Simulation summary

Q: What does the study of a defect (r2SCAN, against HSE06's band edges) give for interstitial H in AgTaS3 (Pnma)?
A: The formation energy of the defect with the Fermi level at mid-gap, under growth conditions that favour it is 0.70 eV.

Q: What does the study of a defect (r2SCAN, against HSE06's band edges, with one trapped carrier's self-interaction removed) give for an interstitial Li atom in CaBiAlTiO$_6$ (R3)?
A: The formation energy of the defect with the Fermi level at mid-gap, under growth conditions that favour it is 2.00 eV and the interstitial incorporation energy of lithium from its elemental phase, with the Fermi level at the centre of the band gap is -0.42 eV.

Q: What does the study of a defect (r2SCAN, against HSE06's band edges) give for an interstitial H atom in GaBAs$_2$ (I$\bar{4}$2d)?
A: The formation energy of the defect with the Fermi level at mid-gap, under growth conditions that favour it is 2.13 eV.

Task: estimate the the study of a defect (r2SCAN, against HSE06's band edges, with one trapped carrier's self-interaction removed) result for Na on Sr's site in Sr3B2N4 (Fd-3m).
Answer: formation energy of the defect with the Fermi level at mid-gap, under growth conditions that favour it 1.32 eV

Q: What does the study of a defect (r2SCAN, against HSE06's band edges, with one trapped carrier's self-interaction removed) give for Be on Al's site in TlAlS2 (C2/c)?
A: The formation energy of the defect with the Fermi level at mid-gap, under growth conditions that favour it is 0.14 eV.

Task: estimate the the study of a defect (r2SCAN+rVV10, against HSE06's band edges) result for a Zn atom occupying a Cu lattice site in Cs$_2$CuVSe$_4$ (Fddd).
Answer: formation energy of the defect with the Fermi level at mid-gap, under growth conditions that favour it 0.44 eV

Task: estimate the the study of a defect (r2SCAN+rVV10, against HSE06's band edges) result for an interstitial H atom in BeTe (P4$_2$/mnm).
Answer: formation energy of the defect with the Fermi level at mid-gap, under growth conditions that favour it 1.39 eV

Q: What does the study of a defect (r2SCAN, against HSE06's band edges, with one trapped carrier's self-interaction removed) give for interstitial Ag in ZnAl2O4 spinel (Fd-3m)?
A: The formation energy of the defect with the Fermi level at mid-gap, under growth conditions that favour it is 6.44 eV and the interstitial incorporation energy of silver from its elemental phase, with the Fermi level at the centre of the band gap is 6.44 eV.

Task: estimate the the study of a defect (r2SCAN+rVV10, against HSE06's band edges) result for interstitial H in Ge2TeS (P21/c).
Answer: formation energy of the defect with the Fermi level at mid-gap, under growth conditions that favour it 1.35 eV

Task: estimate the the study of a defect (r2SCAN, against HSE06's band edges) result for an interstitial H atom in CuHgTeBr (Pmma).
Answer: formation energy of the defect with the Fermi level at mid-gap, under growth conditions that favour it 1.51 eV

Q: What does the study of a defect (r2SCAN+rVV10, against HSE06's band edges) give for an interstitial H atom in Ga$_3$Si$_4$S$_3$ (P$\bar{3}$m1)?
A: The formation energy of the defect with the Fermi level at mid-gap, under growth conditions that favour it is 1.65 eV.

Task: estimate the the study of a defect (r2SCAN, against HSE06's band edges, with one trapped carrier's self-interaction removed) result for an interstitial Na atom in Mg$_2$SiO$_4$ (Fd$\bar{3}$m).
Answer: formation energy of the defect with the Fermi level at mid-gap, under growth conditions that favour it 5.35 eV and interstitial incorporation energy of sodium from its elemental phase, with the Fermi level at the centre of the band gap 4.02 eV

Task: estimate the the study of a defect (r2SCAN+rVV10, against HSE06's band edges) result for an interstitial H atom in antiperovskite Sr$_3$SbN (Pm$\bar{3}$m).
Answer: formation energy of the defect with the Fermi level at mid-gap, under growth conditions that favour it 0.10 eV

Task: estimate the the study of a defect (r2SCAN, against HSE06's band edges) result for Ga_Ge in AgInGeS₄ (I4̄).
Answer: formation energy of the defect with the Fermi level at mid-gap, under growth conditions that favour it 0.51 eV

Q: What does the study of a defect (r2SCAN, against HSE06's band edges, with one trapped carrier's self-interaction removed) give for Li on Zn's site in ZnGa2GeN4 (Pmn21)?
A: The formation energy of the defect with the Fermi level at mid-gap, under growth conditions that favour it is 1.10 eV.

Q: What does the study of a defect (r2SCAN, against HSE06's band edges) give for interstitial Cu in Lu2Ge2O7 (P41212)?
A: The formation energy of the defect with the Fermi level at mid-gap, under growth conditions that favour it is 1.68 eV and the interstitial incorporation energy of copper from its elemental phase, with the Fermi level at the centre of the band gap is 1.68 eV.

Q: What does the study of a defect (r2SCAN+rVV10, against HSE06's band edges) give for interstitial H in CuMgBeInTe4 (I-4)?
A: The formation energy of the defect with the Fermi level at mid-gap, under growth conditions that favour it is 1.64 eV.

Task: estimate the the study of a defect (r2SCAN+rVV10, against HSE06's band edges) result for interstitial H in HgZn3Te4 (I-42m).
Answer: formation energy of the defect with the Fermi level at mid-gap, under growth conditions that favour it 1.93 eV

Task: estimate the the study of a defect (r2SCAN, against HSE06's band edges, with one trapped carrier's self-interaction removed) result for Al on Ti's site in SrPb2NdGaTi3O12 (P21).
Answer: formation energy of the defect with the Fermi level at mid-gap, under growth conditions that favour it 0.09 eV

Q: What does the study of a defect (r2SCAN+rVV10, against HSE06's band edges) give for an interstitial H atom in Sn$_4$SF$_6$ (R3)?
A: The formation energy of the defect with the Fermi level at mid-gap, under growth conditions that favour it is 1.41 eV.

Task: estimate the the study of a defect (r2SCAN, against HSE06's band edges, with one trapped carrier's self-interaction removed) result for a Be atom occupying an Al lattice site in CsAlTe$_2$ (I$\bar{4}$2d).
Answer: formation energy of the defect with the Fermi level at mid-gap, under growth conditions that favour it 0.19 eV

Q: What does the study of a defect (r2SCAN, against HSE06's band edges) give for an interstitial H atom in BaSr$_2$BiIBr$_2$ (P4/mmm)?
A: The formation energy of the defect with the Fermi level at mid-gap, under growth conditions that favour it is 0.99 eV.

Q: What does the study of a defect (r2SCAN+rVV10, against HSE06's band edges) give for a Ge atom occupying an As lattice site in As$_2$O$_5$Te (C2/c)?
A: The formation energy of the defect with the Fermi level at mid-gap, under growth conditions that favour it is 1.41 eV.

Task: estimate the the study of a defect (r2SCAN, against HSE06's band edges) result for interstitial H in K2BaAuBO3 (P63/mmc).
Answer: formation energy of the defect with the Fermi level at mid-gap, under growth conditions that favour it 0.32 eV

Q: What does the study of a defect (r2SCAN, against HSE06's band edges) give for an interstitial H atom in Y$_3$Zr$_4$O$_{12}$F (R3)?
A: The formation energy of the defect with the Fermi level at mid-gap, under growth conditions that favour it is 0.96 eV.

Q: What does the study of a defect (r2SCAN+rVV10, against HSE06's band edges) give for a P atom occupying a S lattice site in GeS$_2$ (Ibam)?
A: The formation energy of the defect with the Fermi level at mid-gap, under growth conditions that favour it is 1.39 eV.

Q: What does the study of a defect (r2SCAN, against HSE06's band edges, with one trapped carrier's self-interaction removed) give for a Zn atom occupying a Be lattice site in NaAgBeGeO$_4$ (Pc)?
A: The formation energy of the defect with the Fermi level at mid-gap, under growth conditions that favour it is 0.23 eV.

Task: estimate the the study of a defect (r2SCAN, against HSE06's band edges) result for P on S's site in AuScS2 (R-3m).
Answer: formation energy of the defect with the Fermi level at mid-gap, under growth conditions that favour it 2.07 eV

Task: estimate the the study of a defect (r2SCAN, against HSE06's band edges) result for an interstitial H atom in Ca$_4$SnSe$_2$S$_3$ (P4/nmm).
Answer: formation energy of the defect with the Fermi level at mid-gap, under growth conditions that favour it 1.33 eV

Task: estimate the the study of a defect (r2SCAN+rVV10, against HSE06's band edges) result for an interstitial H atom in AsTeS$_2$ (P1).
Answer: formation energy of the defect with the Fermi level at mid-gap, under growth conditions that favour it 1.24 eV

Q: What does the study of a defect (r2SCAN, against HSE06's band edges, with one trapped carrier's self-interaction removed) give for a C atom occupying a N lattice site in LiAlSi$_2$N$_4$ (Pbca)?
A: The formation energy of the defect with the Fermi level at mid-gap, under growth conditions that favour it is 0.21 eV.

Task: estimate the the study of a defect (r2SCAN, against HSE06's band edges) result for interstitial H in CaWO4 (I41/a).
Answer: formation energy of the defect with the Fermi level at mid-gap, under growth conditions that favour it 1.00 eV